| compound | symmetry | case | theory | remark | surface energy per unit area [J/m²] |
|---|---|---|---|---|---|
| SrRuP | P4/nmm | (100) surface, 10.0 Å film | MS1 | doubtful: it includes the strain energy of another functional's geometry | 1.19 |
| tetragonal YRhNiB2C (100) surface | I-4m2, No. 119 | 3.6 Å slab | MACE-MPA-0 (machine-learned potential) | - | 1.82 |
| monoclinic Mg2ZrO4 (magnesium zirconium oxide) | C2/m, No. 12 | (010)-oriented surface, 5.0 Å slab | HSE06 | - | 1.69 |
| trigonal In2AlNAs2 (11-20) surface | P3m1, No. 156 | 3.9 Å slab | r²SCAN | - | 0.45 |
| rhombohedral Ba2PdSe (barium palladium selenide) | R-3m, No. 166 | (11-20)-oriented surface, 6.8 Å slab | HSE06 | - | 0.62 |
| cubic intermetallic ScZrRh2 (110) surface | Fm-3m, No. 225 | 9.1 Å slab | HSE06 | doubtful: it includes the strain energy of another functional's geometry | 1.48 |
| monoclinic Y6N5F (010) surface | C2/m, No. 12 | 15.5 Å slab | AM05 | doubtful: it includes the strain energy of another functional's geometry | 2.77 |
| wurtzite CdTe (10-10) surface | - | 7.9 Å slab | LDA | doubtful: it includes the strain energy of another functional's geometry | 0.29 |